Calculated properties

r2SCAN meta-GGA predicts that cubic columbium in Im3̄m, #229 (tensile axis ∥ [111], all other σij = 0) has a separation of the neighboring niobium atoms pulled apart most under tensile loading to 7.5% strain of 3.075 angstrom, a separation of the neighboring niobium atoms pulled apart most under tensile loading to 10% strain of 3.147 angstrom, a separation of the neighboring niobium atoms pulled apart most under tensile loading to 12.5% strain of 3.218 angstrom, a separation of the neighboring niobium atoms pulled apart most under tensile loading to 15% strain of 3.290 angstrom, a separation of the neighboring niobium atoms pulled apart most under tensile loading to 17.5% strain of 3.361 angstrom and a separation of the neighboring niobium atoms pulled apart most under tensile loading to 20% strain of 3.433 angstrom.